Simulation summary

wurtzite gallium nitride (P6$_{3}$mc, #186), vacancy–phosphorus complex (V$_{\mathrm{Ga}}$–P$_{\mathrm{N}}$), charge -3, atom: P with 3 Ga at 2.23 to 2.24 Å, part of the defect | HSE06 ΔSCF on r²SCAN geometries (remark: such values missed their lab check, which had only other elements) | P 2p core-level binding energy shift relative to substitutional P on the Ga site in charge state +2: -7.98 eV